Simulation summary

crystal; symmetry; system; functional; remark; result
gas-phase dissociative electron attachment e⁻ + SbH2Ph → SbHPh + H⁻; -; -; ωB97M-V//ωB97X-D3(BJ); not checked against measurements; thermochemical threshold energy at 0 K 1.94 eV
non-crystalline In–Ga–Zn oxide with [In]:[Ga]:[Zn] = 3:1:2; -; "Zn atom (bonded to 4 O; 3.77 Å from the defect) at interstitial H (charge +1; as a hydroxyl; nearest metals Zn at 2.2 Å, Ga at 2.5 Å, Ga at 2.8 Å, Zn at 2.8 Å and In at 3.0 Å)"; HSE06 on r²SCAN geometries; "such values missed their lab check; a learned potential made the glass; the sign means little, as η is near 1"; quadrupole coupling C_Q of ⁶⁷Zn -18.6 MHz
aqueous conversion of [Zn(C2H7NO)(OH)(H2O)]⁺ (distorted tetrahedral, singlet, ligand bound by 1 alcohol OH and 1 amine N, protonated at coordinated alcohol O) to [Zn(C2H7NO)(OH)(H2O)3]⁺ (trigonal bipyramidal, singlet, ligand bound by 1 amine N, protonated at alcohol O); -; "balanced by liquid water; ligand, in any protonation state: ethanolamine"; LC-ωPBE-D3(BJ)/SMD//B3LYP-D4 with no outer waters; not checked against measurements; standard Gibbs energy change at 25 °C 21.7 kJ/mol
cyclo[C(CH2CH3)(SiH2)CHCHCHCH]* to cyclo[C(CH2CH3)(SiH)CHCHCHCH]* + H* over Ru/Si-terminated CsCl-type RuSi(110); -; -; harmonic transition-state theory on rev-vdW-DF2; this method missed its lab check on barriers; "log10 of the forward rate constant in s⁻¹ (200 °C) 8.7; log10 of the forward rate constant in s⁻¹ (300 °C) 9.6; log10 of the forward rate constant in s⁻¹ (400 °C) 10.2; log10 of the backward rate constant in s⁻¹ (300 °C, per site at unit coverages) 10.4"
gas-phase dipolar dissociation e⁻ + Pt(O2CH) → Pt⁺ + O2CH⁻ + e⁻; -; -; CCSD(T)//ωB97X-D3(BJ); "not checked against measurements; includes a large, rough spin-orbit shift"; thermochemical threshold energy at 0 K 8.46 eV
a stack of amorphous Al2O3 between TiN(001) electrodes; -; interface 2; DFT (PBEsol); "one small model of the interface; the same calculation in HSE06 failed its lab check"; electron barrier from the Fermi level to the oxide's CBM 0.45 eV
HfO2; #29; carbon-for-oxygen substitution, charge +3, spin 1/2, on the O site with 4 Hf at a mean 2.18 Å, about C1 symmetry, nucleus: Hf with 7 O at 2.02 to 2.28 Å, 3.21 Å from the atom with the most spin; DD-PBE0 on HSE06 geometries; "the electron may be partly the host's own; the isotropic part lacks core polarization"; "isotropic ¹⁷⁷Hf hyperfine coupling a 30.5 MHz; axial ¹⁷⁷Hf hyperfine coupling b (A∥ = a + 2b) 1.93 MHz"
CFCOH(ads) on Ru(0001); -; -; r²SCAN+rVV10//rev-vdW-DF2; the same calculation in rev-vdW-DF2 missed its lab check on binding energies; "harmonic free energy of adsorption at 10 Pa (200 °C) -3.40 eV; harmonic free energy of adsorption at 10 Pa (300 °C) -3.12 eV; harmonic free energy of adsorption at 10 Pa (400 °C) -2.83 eV"
H loss from cyclo[C(CH3)CH2CH2CH2CH]* to the surface, giving cyclo[C(CH3)CH2CH2CHCH]* + H*, on Al/Sc-terminated Al3Sc(111); -; -; optB88-vdW//rev-vdW-DF2; the same calculation in rev-vdW-DF2 missed its lab check; "activation barrier from the adsorbed reactant 0.73 eV; energy of the transition state relative to the gas-phase reactant -0.01 eV"
gas-phase reaction Rh(MeCp)(C2H4)2 + H2 → RhH(C2H4)2 + MeCpH; -; -; ωB97M-V//PBE0-D3(BJ); not checked against measurements; "reaction enthalpy at 298 K 168.5 kJ/mol; Gibbs energy of reaction at 298 K and 1 bar 145 kJ/mol; Gibbs energy of reaction at 500 K and 1 bar 129 kJ/mol; Gibbs energy of reaction at 700 K and 1 bar 115 kJ/mol"
Si(100)-(2×1), with one H on each dimer atom; -; "Al atom (in C2H6Al; bonded to 2 C, and to Si of the surface) of reacted AlHMe2 (inserted into a surface Si-Si bond), coverage 0.85 per nm²"; r²SCAN ΔSCF on r²SCAN+rVV10 geometries; "its lab check passed, but had no case like this; its calibration, in a metal, may not carry over; other products may be lower"; core-level Al 2p3/2 binding energy (from the vacuum level of the adsorbate-free surface, calibrated to one measured line) 77.59 eV
Ge-I; -; niobium on a lattice site, total spin moment of 1 μB in the 0 charge state and 2 μB in the -1 charge state; HSE06 hybrid DFT; -; "transition level above valence band (0/-1) 0.15 eV; transition level below conduction band (0/-1) 0.64 eV"
adsorbate-free cubic-phase TaN(100) with structural distortion; -; "surface Ta atom (bonded to 5 N, and to C of the adsorbate; 0.6 Å below the adsorbate-free surface's top heavy atom; one of 3 alike) beside intact adsorbed aniline, adsorbed at an areal density of 0.65/nm²"; RPBE ΔSCF on r²SCAN+rVV10 geometries; "its lab check passed, but had no case like this; the thin slab distorts; the surface is metastable, as it has a lower form; the slab is probably too thin, so it may be 0.4 eV off; its calibration, in a metal, may not carry over"; core-level Ta 4f7/2 binding energy (from the Fermi level, calibrated to one measured line) 23.73 eV
the reaction Al(CH3CH(CH2)CH3)2(Cp)* → Al(CH3CH(CH2)CH3)2* + (Cp)* on Al-terminated RuAl(100); -; -; RPBE//rev-vdW-DF2; this method puts whole depositions too far uphill; reaction energy (each species adsorbed separately) -0.23 eV
isolated neutral Se–Cd atom pair; -; lowest potential curve found, separated-atom asymptote set to zero; scalar-relativistic MP2; not checked against measurements; "interaction energy (0.8 Å apart) 486.2 eV; interaction energy (0.9 Å apart) 296.8 eV; interaction energy (1 Å apart) 181.0 eV; interaction energy (1.1 Å apart) 111.9 eV; interaction energy (1.2 Å apart) 70.30 eV; interaction energy (1.3 Å apart) 44.56 eV"
Si occupying Ru sites at the coincidence-lattice interface of RuAl(110) against Ta-terminated TaN(0001) (WC structure); -; areal solute density 1/1.51 nm⁻², commensurate 6:10 surface cells, θ = 24.7°, ε(TaN) = 1.6%, -0.5%; DFT (PBEsol); "not checked against measurements; an idealized interface, with no sites tried inside the TaN; a lower, rearranged form isn't counted"; segregation energy from a substitutional site in bulk RuAl (negative if bound) (most stable site) -0.38 eV